{"formula": "Fe5Si(0001) slab", "sg": "P-3m1", "case": "terminated by Si over Fe and, on the other side, terminated by Fe over Fe and Fe", "xc": "r2SCAN meta-GGA", "average surface formation energy [J/m²]": 2.47, "average tensile surface stress (τ11 + τ22)/2 [N/m]": 1.3}
{"formula": "EuZnGe(10-12) slab", "sg": "P63/mmc", "case": "terminated by ZnGe over 2 Eu", "xc": "r2SCAN meta-GGA", "surface energy γ [J/m²]": 0.94}
{"formula": "bismuth sulphate", "sg": "C2/c", "measured": "Bi2(SO4)3 (phase not stated): density = 5.08 g/cm³, formation enthalpy = -2544.3 kJ/mol (298 K)", "xc": "r2SCAN meta-GGA", "energy above the hull (EAH) [meV per atom]": 0.0, "E_coh per atom [eV per atom]": 4.26, "ρ [g/cm³]": 4.83, "heat of formation with spin-orbit effects included [eV per atom]": -1.399}
{"formula": "YNiGaGe2", "sg": "Cmmm", "case": "(010) surface, ending in GaGe over Ni", "xc": "r2SCAN meta-GGA", "Ge surface-atom displacement along the outward normal, referenced to the slab center [Å]": 0.08, "Ga surface-atom displacement along the outward normal, referenced to the slab center [Å]": -0.15}
{"formula": "diamond cubic elemental silicon", "sg": "Fd-3m", "case": "B–vacancy pair", "xc": "HSE06 hybrid DFT", "remark": "shallow levels aren't counted", "upper limit of the stable charge-state range [e]": 1, "lowest stable q [e]": -1}
{"formula": "Ag2GeTeS2(100) slab", "sg": "Imm2", "case": "terminated by Ag2GeTeS2 over Ag2GeTeS2, from the bulk band edges", "xc": "r2SCAN+rVV10", "electron affinity [eV]": 4.86}
{"formula": "Ni7Ge4(141) slab", "sg": "Imm2", "case": "terminated by NiGe over 4 Ni", "xc": "r2SCAN meta-GGA", "electron work function [eV]": 4.84}
{"formula": "LiBeN", "sg": "P21/c", "case": "Be vacancy", "xc": "r2SCAN with HSE06 band edges", "luminescence band width at 300 K for capture of an electron by the defect with charge -1 [eV]": 0.59}
{"formula": "distrontium iridium tetroxide(101) slab", "sg": "I4/mmm", "case": "terminated by a half-occupied layer of O over IrO and, on the other side, terminated by a half-occupied layer of O over Sr", "xc": "r2SCAN meta-GGA", "average surface formation energy [J/m²]": 1.18, "average tensile surface stress (τ11 + τ22)/2 [N/m]": 0.2}
{"formula": "CuPdSbS3", "sg": "P212121", "case": "Cu on Pd's site", "xc": "HSE06 hybrid DFT", "transition level ε(0/+1) measured from the VBM [eV]": 0.14, "transition level ε(0/+1) measured down from the CBM [eV]": 1.21, "transition level ε(−1/0) measured from the VBM [eV]": 1.03, "transition level ε(−1/0) measured down from the CBM [eV]": 0.31}
{"formula": "monoclinic silicon monoarsenide", "sg": "C2/m", "measured": "density = 3.76 g/cm³", "xc": "r2SCAN+rVV10", "energy above the hull (EAH) [meV per atom]": 0.0, "E_coh per atom [eV per atom]": 4.05, "ρ [g/cm³]": 3.74}
{"formula": "tetragonal strontium molybdate(VI)", "measured": "density = 4.701 g/cm³ (tetragonal, 298 K)", "xc": "r2SCAN meta-GGA", "energy above the hull (EAH) [meV per atom]": 0.0, "E_coh per atom [eV per atom]": 5.90, "ρ [g/cm³]": 4.69}